DFT results

Calculations on the Ti_Si–H_i pair in beta-trisilicon tetranitride (net charge 0, electron spin 1/2, roughly Cs local symmetry) with r²SCAN on HSE06 geometries yield a total net spin on hydrogen atoms of 0.01 electrons, a total net spin on nitrogen atoms of 0.08 electrons, a total net spin on silicon atoms of 0.07 electrons and a total net spin on titanium atoms of 0.83 electrons.
With DD-PBE0 on HSE06 geometries, we obtain for the H_i–O_i pair in ferroelectric orthorhombic hafnium(IV) oxide (charge state 0, total spin 1/2, approximate point group C1) (remark: this charge is never the stable one; the electron may be partly the host's own) a total net spin on hydrogen atoms of 0.00 electrons, a total net spin on hafnium atoms of -0.02 electrons and a total net spin on oxygen atoms of 1.02 electrons.